Simulation summary

Calculations on Cd2Hg2ZnS5 (space group Cm) with vdW-DF2 yield an E_f of -0.50 eV atom⁻¹.
With AM05, we obtain for NbTiCN (space group P-6m2) (remark: doubtful: it includes the strain energy of another functional's geometry) an E_f of -0.96 eV atom⁻¹.
Calculations on Ni2CuSi (space group I4/mmm) with GGA-PBEsol yield an E_f of -0.41 eV atom⁻¹.
With RPA@r2SCAN, we obtain for AuSn (space group I4/mmm) an E_f of -0.04 eV atom⁻¹. Experiment gives AuSn (hexagonal, P63/mmc) a formation enthalpy of -30.5 kJ/mol (298 K).
With MS-PBEl, we obtain for NbRh3Ge2 (space group P4/mmm) an E_f of -0.48 eV atom⁻¹.
Calculations on TiCr5 (space group C2/m) with r2SCAN-L yield an E_f of 0.07 eV atom⁻¹.
With r²SCAN, we obtain for Cu3AgIn (space group Cm) an E_f of 0.05 eV atom⁻¹.
With GGA-PBEsol, we obtain for IrNiSn4 (space group P4/mmm) an E_f of -0.27 eV atom⁻¹.
With r2SCAN+SOC, we obtain for TiZnSb (space group P4/nmm) an E_f of -0.17 eV atom⁻¹.
With PET-OMAD-S (machine-learned potential), we obtain for Hg3SbI3 (space group Pm) an E_f of -0.30 eV atom⁻¹.
With PET-OMat-S (machine-learned potential), we obtain for ZnTlAlSeS2Te (space group P1) an E_f of -0.54 eV atom⁻¹.
Calculations on Ti3WNi2 (space group P4/mmm) with r²SCAN yield an E_f of -0.23 eV atom⁻¹.
With HSE06, we obtain for EuSi2 (space group I4/mmm) an E_f of 0.09 eV atom⁻¹.
With HSE06, we obtain for Y3SnSb4 (space group Pm-3m) (remark: doubtful: it includes the strain energy of another functional's geometry) an E_f of -0.98 eV atom⁻¹.
With HSE06, we obtain for PbZn4Se2Te3 (space group R3m) an E_f of -0.59 eV atom⁻¹.
With r2SCAN+D3(BJ), we obtain for H5NCl2 (space group Imm2) an E_f of -0.68 eV atom⁻¹.
With SevenNet-0 (machine-learned potential), we obtain for ZnIn2Te2Se2 (space group C2) an E_f of -0.51 eV atom⁻¹.
Calculations on W2NbIr (space group P4_2/mmc) with r2SCAN+SOC yield an E_f of -0.17 eV atom⁻¹.
Calculations on L10 NiPd with RPA@PBEsol (remark: doubtful: it includes the strain energy of another functional's geometry) yield an E_f of -0.02 eV atom⁻¹.
With PET-OMAD-S (machine-learned potential), we obtain for ScAl2N3 (space group I-4m2) an E_f of -1.49 eV atom⁻¹.
Calculations on Re5Ga (space group Cmmm) with LDA (remark: doubtful: it includes the strain energy of another functional's geometry) yield an E_f of 0.16 eV atom⁻¹.
Calculations on FePb3SeTe3 (space group R3m) with SevenNet-l3i5 (machine-learned potential) (remark: not the ground state) yield an E_f of -0.22 eV atom⁻¹.
Calculations on LaZnGa (space group P4/nmm) with HSE06 yield an E_f of -0.50 eV atom⁻¹.
Calculations on MgHgTeSe (space group Cm) with optB86b-vdW (remark: doubtful: it includes the strain energy of another functional's geometry) yield an E_f of -0.59 eV atom⁻¹.